Crystal	Symmetry	System	expt.	Method	Remark	Result
ordered SrCuSn0.5Ge1.5	Amm2	-	-	HSE06	-	theoretical energy gap 0.00 eV
Ge6SnSe8	R-3	-	-	r²SCAN+rVV10	-	hole effective mass (harmonic mean over directions) 0.947 m_e
PbSbSe2I	C2/m	-	-	r2SCAN	-	hole effective mass (harmonic mean over directions) 0.620 m_e
Cr2Ga2SeS5	Cm	spins alternating (001) planes	-	r²SCAN+rVV10	-	magnetic moment 0.00 μB per atom
Ta2NbSe4	Pm	-	-	optPBE-vdW	-	average DOS within approximately ±0.4 eV of the Fermi level 0.428 states/eV per atom
Cs2PdHgBr6	I4/mmm	-2% uniaxial strain along [100]	-	LDA	-	theoretical min. direct gap 1.299 eV
Ta2W4C3N3	P3m1	-	-	r2SCAN	-	incompressibility 377 GPa
magnesium lanthanum tantalum oxide Mg2LaTaO6	R-3	P = 10 GPa	-	PBEsol	-	optical transition energy (median) 8.236 eV
tristrontium diarsenide	P-3m1	-	Sr3As2 (phase not stated): formation enthalpy -147.3 kcal/mol, or -1.278 eV/atom (298 K)	RPA@r²SCAN	doubtful: it includes the strain energy of another functional's geometry	ΔH_f -1.26 eV per atom
magnesium lead selenide MgPb4Se5	R-3m	-	-	MACE-MPA-0 (machine-learned potential)	without LO-TO splitting	maximum zone-center phonon frequency (no LO-TO splitting) 231 cm-1
Bi2O2ClBr	-	sheet, -1% biaxial strain in its plane	-	r2SCAN	-	lowest Γ-point phonon frequency excluding acoustic modes (imaginary reported as negative) 66.09 cm-1
strontium lithium antimonide SrLiSb	P6_3/mmc	-	-	HSE06	-	incompressibility 35 GPa
iridium aluminum fluoride IrAlF6	R-3	-	-	BLYP	-	ΔH_f -2.54 eV per atom
intermetallic Au2Ag3	Immm	[010], [100] shear strain component = +5.4%	-	r2SCAN	doubtful: two programs disagree under PBEsol	shortest bond length from Ag to its first coordination sphere 2.854 Å
intermetallic Sc4RhNi2Ga	R-3m	-	-	PBEsol	-	ΔH_f -0.65 eV per atom
rubidium palladium hydride Rb2PdH6	Fm-3m	-	-	PET-MAD-S 1.6 (machine-learned potential)	-	volume 17.0 Å^3/atom